a-HfO$_{2}$ (6.7 OH/nm²), reaction [C4H4N]* + HfCl4 → Cl* + [C4H4N]HfCl3 at a full inhibitor layer of pyrrole (bound by pyrrole + OH* → C4H4N* + H2O; 3.3 per nm²), 1.19 nm² slab cell, gas phase at 10 Pa
functional: transition-state theory on ωB97M-V//r2SCAN+rVV10
remark: not checked against measurements; from a constrained structure, not a true saddle; in the adsorbed product the ligand only bridges to the surface; one patch of a glass that a learned potential made; other bonds change too; the products lie above the transition state; with estimated vibrations
log10 of the net rate per site in s⁻¹, ignoring competing reactions (150 °C): 4.2
log10 of the net rate per site in s⁻¹, ignoring competing reactions (250 °C): 4.0
log10 of the net rate per site in s⁻¹, ignoring competing reactions (350 °C): 3.6

a-SiO$_{2}$ (4.1 OH/nm²), reaction O-H* + RuO4 → O-RuO3(OH)* at a full inhibitor layer of (dimethylamino)trimethylsilane (bound by SiMe3(NMe2) + H* → SiC3H9* + C2H7N; 2.8 per nm²), less one molecule per cell,, 1.45 nm² slab cell, gas phase at 10 Pa
functional: transition-state theory on r2SCAN+rVV10
remark: not checked against measurements; one patch of a glass that a learned potential made; the product can fall back, so it assumes a further step that takes 1 s; the slab has a lower form; with estimated vibrations
log10 of the net rate per site in s⁻¹, ignoring competing reactions (150 °C): -20.7
log10 of the net rate per site in s⁻¹, ignoring competing reactions (250 °C): -19.1
log10 of the net rate per site in s⁻¹, ignoring competing reactions (350 °C): -17.9

a-Ta$_{2}$O$_{5}$ (4.7 OH/nm²), reaction O-H* + Hf(NMe2)4 → O-Hf(NMe2)3* + HNMe2 (Hf(NMe2)4 = tetrakis(dimethylamido)hafnium) at a full inhibitor layer of acetic acid (bound by AcOH + OH* → C2H3O2* + H2O; 3.9 per nm²), less one molecule per cell,, 1.27 nm² slab cell, gas phase at 10 Pa
functional: transition-state theory on HSE06-D3(BJ)//r2SCAN+rVV10
remark: not checked against measurements; from a constrained structure, not a true saddle; one patch of a glass that a learned potential made; the separated products may be too high; the slab has a lower form; with estimated vibrations
log10 of the net rate per site in s⁻¹, ignoring competing reactions (150 °C): 4.1
log10 of the net rate per site in s⁻¹, ignoring competing reactions (250 °C): 4.1
log10 of the net rate per site in s⁻¹, ignoring competing reactions (350 °C): 3.9

a-Al$_{2}$O$_{3}$ (7.2 OH/nm²), reaction Mo(CO)6 → Mo(CO)5* + CO at a full inhibitor layer of trichloro(propyl)silane (bound by Si(nPr)Cl3 + H* → SiC3H7Cl2* + HCl; 2.7 per nm²), less one molecule per cell,, 1.11 nm² slab cell, gas phase at 10 Pa
functional: transition-state theory on r2SCAN+rVV10
remark: not checked against measurements; an unconfirmed saddle; one patch of a glass that a learned potential made; the separated products may be too high; the slab has a lower form; with estimated vibrations
log10 of the net rate per site in s⁻¹, ignoring competing reactions (150 °C): -9.6
log10 of the net rate per site in s⁻¹, ignoring competing reactions (250 °C): -7.9
log10 of the net rate per site in s⁻¹, ignoring competing reactions (350 °C): -6.8

clean (100) surface of TiN, reaction Hf(NMe2)4 → C8H23HfN4* + H* (by C-H scission, on the surface's metal atoms; Hf(NMe2)4 = tetrakis(dimethylamido)hafnium) at a full inhibitor layer of 3-hexyne (bound by hexyne → C6H9* + ½ H2; 2.8 per nm²), 1.78 nm² slab cell, gas phase at 10 Pa
functional: transition-state theory on optB88-vdW//r2SCAN+rVV10
remark: not checked against measurements; a product has no bond to the surface, and might desorb; assumes that the H is carried off; from a constrained structure, not a true saddle; its electronic state is in doubt; with estimated vibrations
log10 of the net rate per site in s⁻¹, ignoring competing reactions (150 °C): -16.3
log10 of the net rate per site in s⁻¹, ignoring competing reactions (250 °C): -14.7
log10 of the net rate per site in s⁻¹, ignoring competing reactions (350 °C): -13.5

bare (0001) face of ruthenium, reaction [C4H7O]* + Ru(PhEt)(Et-chd) → [C4H7O]Ru(PhEt)* + Et-chd (Ru(PhEt)(Et-chd) = (1-ethyl-1,4-cyclohexadiene)(ethylbenzene)ruthenium) at a full inhibitor layer of butanal (bound by butanal → C4H7O* + ½ H2; 3.8 per nm²), 1.57 nm² slab cell, gas phase at 10 Pa
functional: transition-state theory on rev-vdW-DF2//r2SCAN+rVV10
remark: not checked against measurements; from a constrained structure, not a true saddle; with estimated vibrations
log10 of the net rate per site in s⁻¹, ignoring competing reactions (150 °C): -18.7
log10 of the net rate per site in s⁻¹, ignoring competing reactions (250 °C): -15.2
log10 of the net rate per site in s⁻¹, ignoring competing reactions (350 °C): -12.8

1 ML H(fcc)/Co(0001), reaction H2 → H* + H*, 0.84 nm² slab cell, gas phase at 10 Pa
functional: transition-state theory on rev-vdW-DF2//r2SCAN+rVV10
remark: r2SCAN+rVV10 missed its lab check on barriers; assumes that the H is carried off
log10 of the net rate per site in s⁻¹, ignoring competing reactions (150 °C): -13.6
log10 of the net rate per site in s⁻¹, ignoring competing reactions (250 °C): -10.5
log10 of the net rate per site in s⁻¹, ignoring competing reactions (350 °C): -8.4
log10 of the net rate per site in s⁻¹, ignoring competing reactions (450 °C): -6.9

amorphous WO3 with 4.1 OH per nm² (a model of tungsten's native oxide), reaction Ru(EtCp)(NC4H4) → RuC11H13N(H)* (in which the surface's O-H bond parts, with what it took from the surface in brackets; Ru(EtCp)(NC4H4) = (ethylcyclopentadienyl)(pyrrolyl)ruthenium), 1.46 nm² cell, gas at 10 Pa
functional: transition-state theory on HSE06-D3(BJ)//r2SCAN+rVV10
remark: r2SCAN+rVV10 missed its lab check on sticking probabilities; no saddle was found; one patch of a glass that a learned potential made; the product can fall back, so it assumes a further step that takes 1 s
log10 of the net rate per site in s⁻¹, ignoring competing reactions (150 °C): 4.2
log10 of the net rate per site in s⁻¹, ignoring competing reactions (250 °C): 1.5
log10 of the net rate per site in s⁻¹, ignoring competing reactions (350 °C): -1.1
log10 of the net rate per site in s⁻¹, ignoring competing reactions (450 °C): -3.0

bare (110) face of molybdenum, reaction [C4H9O3P]H* + MoO2Cl2 → [C4H9O3P]MoO2Cl* + HCl at a full inhibitor layer of butylphosphonic acid (bound by BuPO3H2 → PC4H10O3* + ½ H2; 5.9 per nm²), less one molecule per cell,, 1.54 nm² slab cell, gas phase at 10 Pa
functional: transition-state theory on optB88-vdW//r2SCAN+rVV10
remark: not checked against measurements; from a constrained structure, not a true saddle; the adsorbed precursor is ionized, so this holds only at about one per cell; the reference layer relaxed to a lower form; with estimated vibrations
log10 of the net rate per site in s⁻¹, ignoring competing reactions (250 °C): -12.9
log10 of the net rate per site in s⁻¹, ignoring competing reactions (400 °C): -10.3
log10 of the net rate per site in s⁻¹, ignoring competing reactions (550 °C): -8.6

amorphous Si3N4 with 4.3 NH2 and 4.3 NH per nm², reaction N-H* + Si3H8 → N-SiH2(SiH3)* + SiH4, 1.16 nm² cell, gas at 10 Pa
functional: transition-state theory on ωB97M-V//r2SCAN+rVV10
remark: r2SCAN+rVV10 missed its lab check on sticking probabilities; its edge-sharing tetrahedra may be unusually reactive; one patch of a glass that a learned potential made; other bonds change too; the saddle may be that of another motion; the slab has a lower form
log10 of the net rate per site in s⁻¹, ignoring competing reactions (150 °C): -7.1
log10 of the net rate per site in s⁻¹, ignoring competing reactions (250 °C): -5.8
log10 of the net rate per site in s⁻¹, ignoring competing reactions (350 °C): -4.9
log10 of the net rate per site in s⁻¹, ignoring competing reactions (450 °C): -4.2

a-TiO$_{2}$ (4.1 OH/nm²), reaction Ru(tmm)(CO)3 → Ru(tmm)(CO)2* + CO (Ru(tmm)(CO)3 = tricarbonyl(trimethylenemethane)ruthenium) at a full inhibitor layer of butanethiol (bound by BuSH + OH* → C4H9S* + H2O; 2.7 per nm²), less one molecule per cell,, 1.46 nm² slab cell, gas phase at 10 Pa
functional: transition-state theory on HSE06-D3(BJ)//r2SCAN+rVV10
remark: not checked against measurements; from a constrained structure, not a true saddle; one patch of a glass that a learned potential made; with estimated vibrations
log10 of the net rate per site in s⁻¹, ignoring competing reactions (150 °C): -16.4
log10 of the net rate per site in s⁻¹, ignoring competing reactions (250 °C): -13.4
log10 of the net rate per site in s⁻¹, ignoring competing reactions (350 °C): -11.4

clean C54-TiSi$_{2}$(001) surface, reaction [C6H6N]* + Ru(tmm)(CO)3 → [C6H6N]Ru(tmm)(CO)2* + CO (Ru(tmm)(CO)3 = tricarbonyl(trimethylenemethane)ruthenium) at a full inhibitor layer of aniline (bound by aniline → C6H6N* + H*; 4.5 per nm²), less one molecule per cell,, 1.57 nm² slab cell, gas phase at 10 Pa
functional: transition-state theory on optB88-vdW//r2SCAN+rVV10
remark: not checked against measurements; from a constrained structure, not a true saddle; the final products' energy is unknown; the slab has a lower form; with estimated vibrations
log10 of the net rate per site in s⁻¹, ignoring competing reactions (150 °C): -32.3
log10 of the net rate per site in s⁻¹, ignoring competing reactions (250 °C): -26.5
log10 of the net rate per site in s⁻¹, ignoring competing reactions (350 °C): -22.6

bare (110) face of tungsten, reaction C4H9* + NH3 → C4H10 + NH2* at a full inhibitor layer of butanethiol (bound by BuSH → C4H9* + S* + ½ H2; 2.7 per nm²), 1.48 nm² slab cell, gas phase at 10 Pa
functional: transition-state theory on r2SCAN+rVV10
remark: this method missed its lab check on layers' densities and losses; includes a rearrangement of the surface; the loss may only thin the layer
log10 of the net rate per site in s⁻¹, ignoring competing reactions (150 °C): -6.9
log10 of the net rate per site in s⁻¹, ignoring competing reactions (250 °C): -5.3
log10 of the net rate per site in s⁻¹, ignoring competing reactions (350 °C): -4.1
log10 of the net rate per site in s⁻¹, ignoring competing reactions (450 °C): -3.3

bare (111) face of copper, reaction Ru(EtCp)2 → C14H17Ru* + H* (by C-H scission; Ru(EtCp)2 = bis(ethylcyclopentadienyl)ruthenium) at a full inhibitor layer of trichloro(propyl)silane (bound by Si(nPr)Cl3 → SiC3H7Cl2* + Cl*; 2.0 per nm²), less one molecule per cell,, 1.48 nm² slab cell, gas phase at 10 Pa
functional: transition-state theory on rev-vdW-DF2//r2SCAN+rVV10
remark: not checked against measurements; an unconfirmed saddle; assumes that the H is carried off; the inhibitors move aside, over an unknown barrier; with estimated vibrations
log10 of the net rate per site in s⁻¹, ignoring competing reactions (150 °C): -2.3
log10 of the net rate per site in s⁻¹, ignoring competing reactions (250 °C): -2.0
log10 of the net rate per site in s⁻¹, ignoring competing reactions (350 °C): -1.7